| Formula | System | measured | Method | Remark | Result |
|---|---|---|---|---|---|
| Ni (001)/BeO (10−10) (wurtzite structure) stack | - | - | r²SCAN+rVV10 with HSE06 band edges | - | Schottky barrier height for electrons 5.22 eV |
| Th (100)/Ge (100) | - | - | r²SCAN+rVV10 with HSE06 band edges | this method failed a lab check: a barrier's change between two metals on one substrate | Schottky barrier height for electrons 0.69 eV; Schottky barrier height for holes -0.02 eV |
| P-3m1 Ta2C(01-11) on Pnma YScO3(001) | - | - | r²SCAN+rVV10 with HSE06 band edges | this method failed a lab check: a barrier's change between two metals on one substrate | Schottky barrier height for electrons 2.41 eV; Schottky barrier height for holes 3.90 eV |
| Nb5B6 (010)/La2GeI2 (0001) | - | - | r²SCAN+rVV10 with HSE06 band edges | this method failed a lab check: a barrier's change between two metals on one substrate | Schottky barrier height for electrons -0.09 eV; Schottky barrier height for holes 0.73 eV |
| Au5Sn/6H-SiC (0001) Schottky contact | - | - | r²SCAN with HSE06 band edges | this method failed its lab check | Schottky barrier height for electrons 1.17 eV; Schottky barrier height for holes 1.74 eV |
| TiSi (001)/MnTe (11-20) | - | - | r²SCAN+rVV10 with HSE06 band edges | this method failed a lab check: a barrier's change between two metals on one substrate | Schottky barrier height for electrons 0.76 eV; Schottky barrier height for holes 0.31 eV |
| monolayer ZrSe2 on Au(111) | - | - | r²SCAN+rVV10 with HSE06 band edges | this method failed a lab check: a barrier's change between two contacts, against spectra | Schottky barrier height for electrons 0.255 eV; Schottky barrier height for holes 0.787 eV |
| NbIr on ZnO(10-10) | - | - | r²SCAN with HSE06 band edges | this method failed its lab check | Schottky barrier height for electrons -0.14 eV; Schottky barrier height for holes 2.64 eV |
| P6/mmm NdGa2(10-12) on R-3c AlF3(11-20) | - | - | r²SCAN+rVV10 with HSE06 band edges | this method failed a lab check: a barrier's change between two metals on one substrate; 4f levels left out | Schottky barrier height for electrons 2.56 eV; Schottky barrier height for holes 8.18 eV |
| amorphous SiO0.8N0.8/1L WSe2 | - | - | r²SCAN with hybrid band edges | a learned potential made the glass; this method failed its lab check | conduction band step from the semiconductor to the insulator 1.85 eV; valence band step from the insulator to the semiconductor 2.815 eV |
| Ru (0001)/Ta2O5 (100) (B-type pentoxide structure) stack | - | - | r²SCAN+rVV10 with HSE06 band edges | - | Schottky barrier height for electrons 1.16 eV |
| W (110)/LaOCl (001) (matlockite structure) stack | - | - | r²SCAN+rVV10 with HSE06 band edges | - | Schottky barrier height for electrons 1.61 eV |
| NiSi2/6H-SiC (000-1) Schottky contact | - | NiSi2 on SiC (6H): Schottky barrier for electrons 0.4 eV (300 K, n-type, I-V) | r²SCAN with HSE06 band edges | this method failed its lab check | Schottky barrier height for electrons 1.08 eV; Schottky barrier height for holes 1.83 eV |
| TiPt8/β-Ga2O3 (001) Schottky contact | - | - | r²SCAN with HSE06 band edges | this method failed its lab check | Schottky barrier height for electrons 0.79 eV; Schottky barrier height for holes 3.39 eV |
| amorphous Hf0.7Tm0.3O1.85/InGaAs2 | - | - | r²SCAN with hybrid band edges | a learned potential made the glass; this method failed its lab check; 4f levels left out | conduction band step from the semiconductor to the insulator 3.047 eV; valence band step from the insulator to the semiconductor 2.526 eV |
| YGa2 (10-11)/GaAs (110) | - | - | r²SCAN+rVV10 with HSE06 band edges | this method failed a lab check: a barrier's change between two metals on one substrate | Schottky barrier height for electrons 0.25 eV; Schottky barrier height for holes 1.06 eV |
| Sc3Si5/InGaP2 (110) Schottky contact | - | - | r²SCAN with HSE06 band edges | this method failed a lab check: a barrier's change between two contacts on one III–V crystal; this method failed a lab check: a barrier's change between two nitrides or other such compounds on Si or Ge | Schottky barrier height for electrons 0.76 eV; Schottky barrier height for holes 0.97 eV |
| PrB6 (111)/TeO3 (0001) | - | - | r²SCAN+rVV10 with HSE06 band edges | this method failed a lab check: a barrier's change between two metals on one substrate; 4f levels left out | Schottky barrier height for electrons 0.18 eV; Schottky barrier height for holes 2.96 eV |
| PtSi(110)/Si0.5Ge0.5(111) interface with Ga substituted for Ge or Si | 1.25×10¹⁴ per cm² | - | DFT-HSE06 | the Fermi level reaches a band edge; an idealized interface; the same calculation in r2SCAN failed its lab check | barrier height for electrons (ΦB,n) 0.97 eV; Schottky barrier height for holes -0.05 eV |
| 1L PtSe2 contacted by VSe2 | - | - | r²SCAN+rVV10 with HSE06 band edges | this method failed a lab check: a barrier's change between two contacts, against spectra | Schottky barrier height for electrons 0.991 eV; Schottky barrier height for holes 0.75 eV |
| ZrSi2/3C-SiC (110) Schottky contact | - | - | r²SCAN with HSE06 band edges | this method failed its lab check | Schottky barrier height for electrons 0.80 eV; Schottky barrier height for holes 1.42 eV |
| TbHg (110)/Te (10-10) | - | - | r²SCAN+rVV10 with HSE06 band edges | this method failed a lab check: a barrier's change between two metals on one substrate; 4f levels left out | Schottky barrier height for electrons 0.19 eV; Schottky barrier height for holes 0.22 eV |
| TaB2 (0001)/Sr3P2O8 (0001) | - | - | r²SCAN+rVV10 with HSE06 band edges | this method failed a lab check: a barrier's change between two metals on one substrate | Schottky barrier height for electrons 6.63 eV; Schottky barrier height for holes 0.90 eV |
| NiGa/Si (111) Schottky contact | - | - | r²SCAN with HSE06 band edges | this method failed its lab check | Schottky barrier height for electrons 0.57 eV; Schottky barrier height for holes 0.55 eV |
| PaIr3 (110)/InGaAs2 (100) [zincblende (110)] | - | - | r²SCAN+rVV10 with HSE06 band edges | this method failed a lab check: a barrier's change between two metals on one substrate | Schottky barrier height for electrons -0.21 eV; Schottky barrier height for holes 0.77 eV |
| Pt2Ge (10-10)/MgGeO3 (110) | - | - | r²SCAN+rVV10 with HSE06 band edges | this method failed a lab check: a barrier's change between two metals on one substrate | Schottky barrier height for electrons 0.85 eV; Schottky barrier height for holes 3.74 eV |
| MoSi2/Si (110) Schottky contact, with Hf segregation | - | - | r²SCAN with HSE06 band edges | this method failed its lab check | Schottky barrier height for electrons 0.49 eV; Schottky barrier height for holes 0.63 eV |
| Pm-3m CoAl(110) on F-43m GaAs(110) | - | CoAl on GaAs: Schottky barrier for electrons 0.76 eV (n-type) | r²SCAN+rVV10 with HSE06 band edges | this method failed a lab check: a barrier's change between two metals on one substrate | Schottky barrier height for electrons 0.28 eV; Schottky barrier height for holes 1.02 eV |
| I4/mmm TiAl3(112) on Ima2 Ca2Ga2O5(010) | - | - | r²SCAN+rVV10 with HSE06 band edges | this method failed a lab check: a barrier's change between two metals on one substrate | Schottky barrier height for electrons 0.32 eV; Schottky barrier height for holes 3.68 eV |
| V3B4 (001)/GaS (0001) | - | - | r²SCAN+rVV10 with HSE06 band edges | this method failed a lab check: a barrier's change between two metals on one substrate | Schottky barrier height for electrons 0.42 eV; Schottky barrier height for holes 1.86 eV |
| amorphous AlTaO4/1L WS2 | - | - | r²SCAN with hybrid band edges | a learned potential made the glass; this method failed its lab check | conduction band step from the semiconductor to the insulator 1.162 eV; valence band step from the insulator to the semiconductor 3.11 eV |
| VSn2/GaN (10-10) Schottky contact | - | - | r²SCAN with HSE06 band edges | this method failed its lab check | Schottky barrier height for electrons 0.78 eV; Schottky barrier height for holes 2.37 eV |